We ran r²SCAN on S at the Σ11 (113)[1-10] symmetric tilt grain boundary in fcc Ir (substituting for Ir, 2.72 solute atoms per nm²) and found that its nearest-neighbor S-Ir distance (shortest) is 2.30 Å, its Bader charge of the S solute is -0.23 e and its expansion normal to the boundary relative to the clean boundary is 0.02 Å.